Computed values

formula  case  functional  shortest adsorbate-to-substrate C–Ir bond distance [Å]  shortest adsorbate-to-substrate I–Ir bond distance [Å]  largest C-H bond length inside the adsorbate [Å]  carbon–carbon bond length in the adsorbate [Å]  intra-adsorbate C–I bond length [Å]
CH2CH2I on I-precovered Ir(111) (4.8 I/nm²)  1.03 nm² of surface per periodic cell  rev-vdW-DF2  2.14  2.68  1.10  1.50  2.23